Within r2SCAN meta-GGA, Vac_Lu–N_i in Al2Lu in Fd-3m (remark: not checked against measurements) is found to have an E_f − E_f,min for N sites, Al-rich limit bounded by zero native defect formation energy of 0.89 eV, an E_f − E_f,min for N sites, Lu-rich limit bounded by zero native defect formation energy of 3.21 eV and a relative formation energy of N (most stable site = 0) at chemical potentials midway between the two limits of 2.05 eV.
Within RPBE, off-center N on the Si site in ZrSi2 in Cmcm (Wyckoff 4c site of Si, shortest interatomic distance 2.60 Å (to Si)) (remark: not checked against measurements) is found to have an E_f − E_f,min for N sites, Zr-rich limit bounded by zero native defect formation energy of 0.79 eV, an E_f − E_f,min for N sites, Si-rich limit bounded by zero native defect formation energy of 2.78 eV and a relative formation energy of N (most stable site = 0) at chemical potentials midway between the two limits of 0.79 eV.